Simulation summary

wurtzite AlN [P63mc], S on N's site next to Y on Al's site
functional: PBE0
E_bind for S_N• + Y_Al× -> (S_N-Y_Al)• (isolated defects minus complex): -0.31 eV
E_bind for S_N× + Y_Al× -> (S_N-Y_Al)× (isolated defects minus complex): -0.08 eV

Cr₃MgO₂₄S₆ [R3]
functional: DFT (r2SCAN)
formation energy from the elements: -1.7 eV atom⁻¹

AlIr₃Y₂(0001) [R-3m], top layer half a plane of Al, then Y
functional: DFT (r2SCAN)
surface energy γ: 1.9 J/m^2

ISe₂Tl₅(101) [I4/mcm], top layer half a plane of Tl, then Se, from the bulk band edges
functional: r2SCAN+rVV10
VBM depth below vacuum: 4.1 eV

SiVZr [P4/nmm], point defect Va_Si×, Si-rich
functional: DFT (r2SCAN)
formation energy before geometry optimization: 4.30 eV
change in total magnetic moment: 0.0 μB

zinc blende GaSb, Agᵢ migration, +1 charge state
functional: DFT (r2SCAN)
energy barrier for migration in three dimensions: 0.24 eV

ordered Sr₁.₅Ca₀.₅Ge(011) [Ibam], top layer Ge, then Sr
functional: DFT (r2SCAN)
filled surface-state position with respect to the VB maximum: 0.15 eV
energy of the lowest unoccupied surface state below the CBM: 0.28 eV
mean of the two principal surface stresses (tension positive): -0.1 N/m

CaCrOTe₂(100) [C2/m], top layer Ca, then OTe
functional: DFT (r2SCAN)
WF: 4.0 eV